According to HSE06 hybrid DFT, a vacancy on the niobium sublattice in KNb3O8 (potassium triniobate) [Cmcm, orthorhombic] has a (1−/2−) charge transition level above the VBM of 2.78 eV and a (1−/2−) charge transition level below the CBM of 1.34 eV.
According to HSE06 hybrid DFT, interstitial Sr in Ba5SrO6 [C2/m] (remark: further charges may be stable) has a (2+/1+) charge transition level above the VBM of 3.47 eV, a (2+/1+) charge transition level below the CBM of 0.01 eV, a (1+/0) charge transition level above the VBM of 3.48 eV and a donor ionization energy (1+/0) of 0.00 eV.
At the r2SCAN+rVV10 with HSE06 band edges level, Sb on Al's site in In3AlSb4 [I-42m] shows a (2+/1+) charge transition level above the VBM of 0.34 eV, a (2+/1+) charge transition level below the CBM of 0.49 eV, a (1+/0) charge transition level above the VBM of 0.67 eV and a donor ionization energy (1+/0) of 0.16 eV.
At the r2SCAN+rVV10 with HSE06 band edges level, O on Cl's site in C13H11ClCuN3 [Cmc21] (remark: further charges may be stable) shows an acceptor ionization energy (0/1−) of 2.03 eV and a (0/1−) charge transition level below the CBM of 0.45 eV.
According to HSE06 hybrid DFT, Pd on Al's site in wurtzite AlN [P63mc] has a (1−/2−) charge transition level above the VBM of 3.55 eV, a (1−/2−) charge transition level below the CBM of 2.05 eV, a (2−/3−) charge transition level above the VBM of 4.39 eV and a (2−/3−) charge transition level below the CBM of 1.21 eV.
At the r2SCAN with HSE06 band edges level, interstitial hydrogen in delafossite silver gallate [R-3m, rhombohedral] shows a (1+/0) charge transition level above the VBM of 1.98 eV and a donor ionization energy (1+/0) of 0.04 eV.
According to DD-RSH-CAM, a vanadium interstitial in V2WO8 [Cm, monoclinic] has a (5+/4+) charge transition level above the VBM of 1.40 eV and a (5+/4+) charge transition level below the CBM of 2.35 eV.
At the HSE06 hybrid DFT level, F on O's site in C16H6O8Pb2 [C2/m] (site 8j at 0.2 0.19 0.79) (remark: further charges may be stable) shows a (1+/1−) charge transition level above the VBM of 2.50 eV and a (1+/1−) charge transition level below the CBM of 0.75 eV.